Calculated properties

HISS gives the Nb-Ru-Cu compound NbRu2Cu (P4/mmm) (remark: without LO-TO splitting) an ω_max(Γ) of 258 cm^-1.